Computed values

| Formula | Case | Method | Remark | Thermodynamic threshold (T = 0 K) [eV] |
|---|---|---|---|---|
| dissociative (e,2e) reaction of gas-phase POBr leading to neutral PBr and the O⁺ ion | - | ωB97M-V//ωB97X-D3(BJ) | not checked against measurements; unsure, as CCSD(T) disagrees | 20.32 |
| gas-phase dissociative ionization e⁻ + ZnEt(NCO) → ZnEt + NCO⁺ + 2 e⁻ | - | r2SCAN-D4//ωB97X-D3(BJ) | not checked against measurements | 16.13 |
| gas-phase dissociative electron attachment e⁻ + AcOnBu → nBu + OAc⁻ | parent molecule: butyl acetate | ωB97M-V//ωB97X-D3(BJ) | not checked against measurements | 0.63 |
| gas-phase reaction e + LaCl3(OH2) → H2O⁺ + LaCl3 + 2e | - | r2SCAN-D4//ωB97X-D3(BJ) | not checked against measurements | 13.33 |
| gas-phase dissociative ionization e⁻ + GaMe3(NCMe) → GaMe2(NCMe)⁺ + CH3 + 2 e⁻ | NCMe: acetonitrile | r2SCAN-D4//ωB97X-D3(BJ) | not checked against measurements | 7.76 |
| the gas-phase dissociative ionization e⁻ + Si(O)MeF → Si(O)Me + F⁺ + 2 e⁻ | - | r2SCAN-D4//ωB97X-D3(BJ) | not checked against measurements | 23.81 |
| electron-induced heterolytic cleavage BeI2 → BeI⁺ + I⁻ in the gas phase | - | B2GP-PLYP-D3(BJ)//ωB97X-D3(BJ) | not checked against measurements | 9.26 |
| gas-phase dissociative ionization e⁻ + BMe3(OH2) → BMe2(OH2)⁺ + CH3 + 2 e⁻ | - | CCSD(T)//ωB97X-D3(BJ) | not checked against measurements | 8.91 |
| ion-pair process e⁻ + BBr3(CO) → [BBr3]⁻ + [CO]⁺ + e⁻ (gas phase) | - | PBE0-D3(BJ)//ωB97X-D3(BJ) | not checked against measurements | 13.27 |
| gas-phase dissociative ionization e⁻ + GaCl2(dmp) → GaCl2 + dmp⁺ (rearranged) + 2 e⁻ | dmp: 3-dimethylaminopropyl | ωB97M-V//ωB97X-D3(BJ) | not checked against measurements | 9.11 |
| the gas-phase dissociative electron attachment e⁻ + Si(NsBu2) → Si + NsBu2⁻ | - | ωB97M-V//ωB97X-D3(BJ) | not checked against measurements | 2.98 |
| dissociative (e,2e) reaction of gas-phase NbF2Cl2 leading to neutral NbFCl2 and the F⁺ ion | - | CCSD(T)//ωB97X-D3(BJ) | not checked against measurements | 22.88 |
| gas-phase dissociative ionization e⁻ + Ir(hfac)(cod) → Ir(cod) + hfac⁺ (rearranged) + 2 e⁻ | cod: 1,5-cyclooctadiene, hfac: hexafluoroacetylacetonato | B2GP-PLYP-D3(BJ)//ωB97X-D3(BJ) | not checked against measurements | 15.68 |
| the gas-phase dissociative electron attachment e⁻ + Ga(NMe2)3 → Ga(NMe2)2⁻ + NMe2 | - | ωB97M-V//ωB97X-D3(BJ) | not checked against measurements | 1.49 |
| the gas-phase ion-pair formation e⁻ + AlH(nPr) → AlH⁻ + nPr⁺ (rearranged) + e⁻ | - | CCSD(T)//ωB97X-D3(BJ) | not checked against measurements | 8.79 |
| gas-phase ion-pair formation e⁻ + BMe3 → BMe2⁺ + CH3⁻ + e⁻ | - | ωB97M-V//ωB97X-D3(BJ) | not checked against measurements | 10.30 |